According to PBEsol, MgZrAuAg (F-43m) has an electronic density of states near the Fermi level (within about 0.2 eV) of 0.454 states/eV per atom, a Fermi velocity averaged over the Fermi surface of 4.949 10⁵ m/s, a GH of 38.61 GPa, a Hill Young's modulus EH of 104.4 GPa, an elastic stiffness c11 of 143.7 GPa and an elastic stiffness c12 of 104.3 GPa.
At the optB86b-vdW level, InAl₃N₃As (R3m) (+1.5% biaxial strain in the (0001) plane) shows an electronic density of states near the Fermi level (within about 0.2 eV) of 0.109 states/eV per atom.
At the PBEsol level, Cs₂PbSe₂O₈ (R-3m) shows a volume of 17.7 Å^3/atom.
According to vdW-DF3-opt2, La₂GeSi (Pmc2₁) has a formation energy from the elements of -0.80 eV/atom.
According to PBEsol, Tl2MgSiS4 (I-42m) has a calculated direct gap Eg,dir of 0.763 eV.
According to LDA, beryllia (BeO) (P4₂/mnm) (+1.5% uniaxial strain along [100]) has a strain energy per atom of 1.267 meV per atom and a uniaxial stress (+ tensile, − compressive) of 4.180 GPa.
At the DSH level, GaAsSSe₃ (P1) shows a calculated direct gap Eg,dir of 2.692 eV.
At the LDA level, CaCu₂O₃ (Cmmm) shows an electronic density of states near the Fermi level (within about 0.2 eV) of 0.331 states/eV per atom.
At the WC level, Ag₂SnGeCl₆ (R3) shows a formation energy from the elements of -0.89 eV/atom.
At the HSE06 level, Ta₂In (I4/mmm) (on the lattice of V2In) shows an electronic density of states near the Fermi level (within about 0.2 eV) of 0.436 states/eV per atom and a Fermi velocity averaged over the Fermi surface of 5.912 10⁵ m/s.
According to HSE06, Ba₄SiP (P4/mmm) has a lowest zone-centre optic mode frequency (negative when imaginary) of 33.27 1/cm.
At the LDA level, KAgHfF6 (P312) shows a formation energy from the elements of -3.25 eV/atom.